{"compound": "ScBrI2", "space_group": "P2_1/m", "method": "r²SCAN", "remark": "without LO-TO splitting", "top optical phonon [cm⁻¹]": 256}
{"compound": "Ga4BP5", "space_group": "I-4", "method": "GFN1-xTB (tight binding)", "remark": "without LO-TO splitting", "top optical phonon [cm⁻¹]": 503}